Simulation summary

Compound; Space group; System; Theory; Remark; A_iso(⁶⁹Ga) [MHz]; ⁶⁹Ga anisotropic hyperfine parameter b (A∥ = a + 2b) [MHz]
wurtzite GaN; P63mc; Mn on Ga's site next to interstitial N, charge +1, spin 2, about Cs symmetry, nucleus: Ga with 4 N at 1.94 to 1.97 Å, 3.16 Å from the atom with the most spin, mean of 2 alike; DD-PBE0 on HSE06 geometries; "a state with opposed spins is lower; not HSE06's ground state; the isotropic part lacks core polarization"; 12.3; 0.69
β-Ga2O3; C2/m; Sb-for-Ga substitution, charge +1, spin 1/2, on the Ga site with 6 O at a mean 2.00 Å, about Cs symmetry, nucleus: Ga with 4 O at 1.82 to 1.89 Å, 3.51 Å from the atom with the most spin, mean of 3 alike; PBEsol on HSE06 geometries; "this charge is never the stable one; the isotropic part lacks core polarization"; 43.5; 1.28
GaAs; -; O-for-As substitution neighboring a Si-for-Ga substitution, charge +1, spin 1/2, about C1 symmetry, nucleus: Ga with 3 As at 2.45 to 2.48 Å, with the most spin; r2SCAN on HSE06 geometries; "this charge is never the stable one; the isotropic part lacks core polarization; in a test radical the isotropic part was over 25% off the all-electron value"; 1649; 76.5